First-principles data

Crystal	System	Functional	Remark	Nearest-neighbour distance from Mo [angstrom]
Mo interstitial in a-Y2Si2O7	net charge 0, mean of per-cell minimum-energy sites	r²SCAN	this method missed its lab check; a learned potential made the glass	1.98